Simulation summary

| crystal | symmetry | theory | remark | maximum zone-center phonon frequency (no LO-TO splitting) [cm^-1] |
|---|---|---|---|---|
| SrFeCoSi2 | I-4m2 | DFT (r2SCAN) | without LO-TO splitting | 425 |